Compound; Symmetry; Functional; Remark; Result; experiment
NaFeSe2; C2/c; r²SCAN+rVV10; -; "density 4.13 g/cm³; cohesive energy 3.63 eV/atom"; -
EuRh3B2H2; Cmmm; r2SCAN; -; "shear modulus 75 GPa; Young's modulus 199 GPa"; -
wurtzite-stannite Cu2MnGeS4; -; r2SCAN; -; calculated band gap 1.03 eV; band gap 1.9 eV
CuBe3; P3m1; PBE; -; net magnetic moment 0.00 μB per atom; -
Sc2Tc3Si; P63/mmc; r2SCAN; -; calculated band gap 0.00 eV; -
KSi2N3; Cmc21; r2SCAN; -; bulk modulus 200 GPa; -
Ag2AlBS4; P2221; r2SCAN; -; net magnetic moment 0.00 μB per atom; -
TmAgTe2; R3m; HSE06; 4f levels left out; calculated band gap 1.27 eV; -
Li4ZnIrO6; C2/m; r2SCAN; -; net magnetic moment 0.00 μB per atom; -
TiTa5Sn2; P-4m2; PBE; -; "density 13.21 g/cm³; energy above competing phases 40 meV/atom; cohesive energy 6.60 eV/atom; states at Fermi level 1.43 per eV per atom"; -
Sr2IrNbO6; C2/m; r2SCAN; -; volume 12.6 Å³ per atom; -
HfTa2B6; C2/m; PBE; -; net magnetic moment 0.00 μB per atom; -